Calculations on Ga substituting for Si in SnSiO4 in C2221 (1 in 4) with PBE yield a total magnetic moment per cell of 1.001 Bohr magnetons and a largest single-site spin moment (m$_{max}$) of 0.174 Bohr magnetons.
With PBEsol, we obtain for a neutral Cl vacancy (1-fold site) in Cs$_2$Ge$_2$Cl$_3$Br$_3$ in Cm (30-atom cell) a total magnetic moment per cell of 1 Bohr magnetons and a largest single-site spin moment (m$_{max}$) of 0.284 Bohr magnetons.
Calculations on a substitutional In impurity at the Mg site in MgZnSi$_2$O$_6$ in R3 (1 in 4) with AM05 (remark: doubtful) yield a total magnetic moment per cell of 0.414 Bohr magnetons and a largest single-site spin moment (m$_{max}$) of 0.148 Bohr magnetons.
With PBEsol, we obtain for a neutral H interstitial defect in GeSi$_{11}$ in P3m1 (48-atom cell) (remark: doubtful: the moment doesn't fit the electron count, so bands are partly filled on this k-mesh) a total magnetic moment per cell of 0.556 Bohr magnetons and a largest single-site spin moment (m$_{max}$) of 0.056 Bohr magnetons.
With PBEsol+D3(BJ), we obtain for F substituting for O (6-fold site) in Mg2H2O3 in P-3m1 (1 in 12) (remark: doubtful) a total magnetic moment per cell of 0.124 Bohr magnetons and a largest single-site spin moment (m$_{max}$) of 0.002 Bohr magnetons.
Calculations on a neutral O vacancy (site 3 of 8) in VS$_2$O$_8$ in R3 (33-atom cell) with r²SCAN+D3(BJ) yield a total magnetic moment per cell of 3 Bohr magnetons and a largest single-site spin moment (m$_{max}$) of 0.808 Bohr magnetons.
Calculations on a neutral Zn vacancy (site 1 of 2) in CdZnO$_2$ in P3m1 (32-atom cell) with PBEsol+D3 (remark: doubtful: the moment doesn't fit the electron count, so bands are partly filled on this k-mesh) yield a total magnetic moment per cell of 1.763 Bohr magnetons and a largest single-site spin moment (m$_{max}$) of 0.365 Bohr magnetons.
Calculations on a substitutional P impurity at the S site in CsLi$_3$S$_2$ in P-3m1 (1 in 12) with PBE yield a total magnetic moment per cell of 1 Bohr magnetons and a largest single-site spin moment (m$_{max}$) of 0.269 Bohr magnetons.